Calculations on an O atom (bonded to 1 Ga and 2 Zn; to 1 Ga and 3 Zn without the defect; 2.79 Å from the defect) at an O vacancy holding one H (charge -1; as H on metal; the missing O was bonded to 1 Ga and 3 Zn; nearest metals Zn at 2.0 Å, Ga at 2.2 Å, Zn at 2.5 Å, Zn at 2.5 Å and Zn at 2.7 Å) in low-density amorphous structure of InGaZnO₄ at 5.53 grams per cubic centimetre with HSE06 on r2SCAN geometries (remark: such values missed their lab check; a learned potential made the glass; it may ionize in a larger cell; metals trap two of the electrons, and in HSE06 such forms are almost never as stable as charge +1) yield a quadrupole coupling C_Q of ¹⁷O of 4.13 MHz.

Calculations on an O atom (bonded to 2 In and 2 Ga; 2.89 Å from the defect) at an O vacancy (charge +2; the missing O was bonded to 3 In; nearest metals In at 2.3 Å, In at 2.4 Å, In at 2.5 Å, In at 2.8 Å and Ga at 3.7 Å) in amorphous indium-gallium oxide (3:1 In:Ga) with LAK on r2SCAN geometries (remark: such values missed their lab check; a learned potential made the glass) yield a quadrupole coupling C_Q of ¹⁷O of 2.96 MHz.

With r2SCAN, we obtain for an O atom (bonded to 1 In and 2 Ga at 1.83 to 2.10 Å) in In-Ga-Zn oxide (amorphous, 1:3:2 metal atomic ratio) (quenched, defect-free, sample ID 5) (remark: such values missed their lab check; a learned potential made the glass) a quadrupole coupling C_Q of ¹⁷O of 4.63 MHz and a field-gradient asymmetry η of 0.41.

With r2SCAN, we obtain for an O atom (bonded to 2 In and 2 Zn at 2.02 to 2.20 Å) in In-Ga-Zn oxide (amorphous, 10:1:1 metal atomic ratio) (quenched, defect-free, sample ID 3) (remark: such values missed their lab check; a learned potential made the glass; the sign means little, as η is near 1) a quadrupole coupling C_Q of ¹⁷O of 2.46 MHz and a field-gradient asymmetry η of 0.93.